## m-HfO2, carbon substitutional on oxygen, charge +3, spin 1/2, on the O site with 3 Hf at a mean 2.08 Å, about C1 symmetry, nucleus: O with 1 C at 1.40 Å and 3 Hf at 2.19 to 2.60 Å, 1.4 Å from the atom with the most spin
PBEsol on HSE06 geometries results
isotropic ¹⁷O HFCC: -4.54 MHz
anisotropic ¹⁷O hyperfine coupling constant b (A∥ = a + 2b): -15.2 MHz
oxygen-17 quadrupole coupling constant (QCC): -7.35 MHz
Voronoi spin population of the atom: 0.100 electrons

## corundum (Al2O3), hydrogen at an interstitial site next to interstitial oxygen, charge 0, spin 1/2, about C1 symmetry, nucleus: O with 2 Al at 1.80 to 1.89 Å and 1 O at 1.86 Å, part of the defect and with the most spin
DD-PBE0 on HSE06 geometries results
remark: this charge is never the stable one
isotropic ¹⁷O HFCC: -71.5 MHz
anisotropic ¹⁷O hyperfine coupling constant b (A∥ = a + 2b): -106 MHz
oxygen-17 quadrupole coupling constant (QCC): -8.57 MHz
Voronoi spin population of the atom: 0.612 electrons

## low quartz (SiO2), niobium substitutional on silicon, charge -1, spin 1, about C2 symmetry, nucleus: O with 2 Si at 1.61 to 1.63 Å, 3.4 Å from the atom with the most spin, mean of 2 alike
DD-PBE0 on HSE06 geometries results
isotropic ¹⁷O HFCC: -0.12 MHz
anisotropic ¹⁷O hyperfine coupling constant b (A∥ = a + 2b): -0.35 MHz
oxygen-17 quadrupole coupling constant (QCC): -5.55 MHz
Voronoi spin population of the atom: 0.007 electrons

## anatase TiO2 [I41/amd], Cu on Ti's site, charge +1, spin 2, about Cs symmetry, nucleus: O with 1 Cu at 1.97 Å and 2 Ti at 2.09 to 2.28 Å, 1.97 Å from the atom with the most spin
HSE06 results
remark: a lower, rearranged state exists
isotropic ¹⁷O HFCC: -25.2 MHz
anisotropic ¹⁷O hyperfine coupling constant b (A∥ = a + 2b): -30.9 MHz
oxygen-17 quadrupole coupling constant (QCC): -13.8 MHz
quadrupole asymmetry parameter: 0.47
Voronoi spin population of the atom: 1.006 electrons
s-orbital spin population in the atom's PAW sphere: 0.019 electrons

## wurtzite ZnO [P63mc], Mg on Zn's site next to a vacancy of Zn, charge +1, spin 3/2, about Cs symmetry, nucleus: O with 3 Zn at 2.01 to 2.02 Å, 3.63 Å from the atom with the most spin
r2SCAN on HSE06 geometries results
remark: in a test radical the isotropic part was over 25% off the all-electron value
isotropic ¹⁷O HFCC: -23.7 MHz
anisotropic ¹⁷O hyperfine coupling constant b (A∥ = a + 2b): -27.8 MHz

## cassiterite (SnO2), iron substitutional on tin, charge 0, spin 2, about D2h symmetry, nucleus: O with 1 Fe at 1.91 Å and 2 Sn at 2.11 to 2.12 Å, 1.91 Å from the atom with the most spin, mean of 4 alike
r2SCAN on HSE06 geometries results
remark: in a test radical the isotropic part was over 25% off the all-electron value
isotropic ¹⁷O HFCC: -6.99 MHz
anisotropic ¹⁷O hyperfine coupling constant b (A∥ = a + 2b): 2.40 MHz

## InGaZnO4 [#10], mercury substitutional on gallium, Ga and Zn ordered in rows, charge 0, spin 1/2, about Cs symmetry, nucleus: O with 1 Ga at 1.85 Å, 2 Zn at 1.95 to 2.18 Å and 1 Hg at 2.21 Å, 2.88 Å from the atom with the most spin, mean of 2 alike
HSE06 results
isotropic ¹⁷O HFCC: -17.3 MHz
anisotropic ¹⁷O hyperfine coupling constant b (A∥ = a + 2b): -17.6 MHz
oxygen-17 quadrupole coupling constant (QCC): 4.15 MHz
quadrupole asymmetry parameter: 0.51
Voronoi spin population of the atom: 0.099 electrons
s-orbital spin population in the atom's PAW sphere: 0.003 electrons

## monoclinic ZrO2, nitrogen substitutional on oxygen next to hydrogen at an interstitial site, charge -1, spin 1/2, on the O site with 3 Zr at a mean 2.09 Å, about C1 symmetry, nucleus: O with 4 Zr at 2.14 to 2.28 Å, 2.21 Å from the atom with the most spin
r2SCAN on HSE06 geometries results
remark: this charge is never the stable one; in a test radical the isotropic part was over 25% off the all-electron value
isotropic ¹⁷O HFCC: -2.01 MHz
anisotropic ¹⁷O hyperfine coupling constant b (A∥ = a + 2b): -4.87 MHz

## beta-Ga2O3, iron substitutional on gallium, charge 0, spin 5/2, on the Ga site with 6 O at a mean 2.00 Å, about Cs symmetry, nucleus: O with 3 Ga at 1.86 to 2.07 Å and 1 Fe at 2.05 Å, 2.05 Å from the atom with the most spin
HSE06 results
isotropic ¹⁷O HFCC: -9.96 MHz
anisotropic ¹⁷O hyperfine coupling constant b (A∥ = a + 2b): -2.92 MHz
oxygen-17 quadrupole coupling constant (QCC): -2.70 MHz
quadrupole asymmetry parameter: 0.35
Voronoi spin population of the atom: 0.086 electrons
s-orbital spin population in the atom's PAW sphere: 0.006 electrons

## Si2N2O [Cmc21], C on N's site next to a vacancy of O, charge +2, spin 1/2, about C1 symmetry, nucleus: O with 2 Si at 1.62 Å, 2.81 Å from the atom with the most spin
DD-PBE0 on HSE06 geometries results
isotropic ¹⁷O HFCC: -5.75 MHz
anisotropic ¹⁷O hyperfine coupling constant b (A∥ = a + 2b): -3.35 MHz
oxygen-17 quadrupole coupling constant (QCC): -5.21 MHz
Voronoi spin population of the atom: 0.019 electrons

## bixbyite In2O3 [Ia-3], Zn on In's site next to a vacancy of In, charge -1, spin 1/2, on the In site with 6 O at a mean 2.18 Å and the In site with 6 O at a mean 2.19 Å, about C1 symmetry, nucleus: O with 4 In at 2.16 to 2.26 Å, 3.62 Å from the atom with the most spin
DD-PBE0 on HSE06 geometries results
isotropic ¹⁷O HFCC: -4.79 MHz
anisotropic ¹⁷O hyperfine coupling constant b (A∥ = a + 2b): -2.79 MHz
oxygen-17 quadrupole coupling constant (QCC): -1.11 MHz
Voronoi spin population of the atom: 0.014 electrons

## rutile GeO2 [#136], nitrogen substitutional on oxygen next to an oxygen vacancy, charge +2, spin 1/2, about C2v symmetry, nucleus: O with 3 Ge at 1.88 to 1.92 Å, 2.58 Å from the atom with the most spin, mean of 4 alike
r2SCAN on HSE06 geometries results
remark: in a test radical the isotropic part was over 25% off the all-electron value
isotropic ¹⁷O HFCC: -7.84 MHz
anisotropic ¹⁷O hyperfine coupling constant b (A∥ = a + 2b): -5.51 MHz

## ordered Hf0.5Zr0.5O2 [#7], iron substitutional on hafnium, polar orthorhombic phase, Hf and Zr in alternate (001) planes, charge 0, spin 3, about C1 symmetry, nucleus: O with 1 Hf at 2.04 Å, 1 Fe at 2.07 Å and 1 Zr at 2.15 Å, 2.07 Å from the atom with the most spin
r2SCAN on HSE06 geometries results
remark: a lower, rearranged state exists; in a test radical the isotropic part was over 25% off the all-electron value
isotropic ¹⁷O HFCC: -12.9 MHz
anisotropic ¹⁷O hyperfine coupling constant b (A∥ = a + 2b): -2.79 MHz

## MgO, magnesium vacancy, charge +1, spin 3/2, about C2v symmetry, nucleus: O with 5 Mg at 2.12 to 2.23 Å, 2.97 Å from the atom with the most spin
PBEsol on HSE06 geometries results
remark: HSE06, which gave the structure, may spread the hole too far
isotropic ¹⁷O HFCC: -8.20 MHz
anisotropic ¹⁷O hyperfine coupling constant b (A∥ = a + 2b): -20.1 MHz
oxygen-17 quadrupole coupling constant (QCC): -6.88 MHz
Voronoi spin population of the atom: 0.490 electrons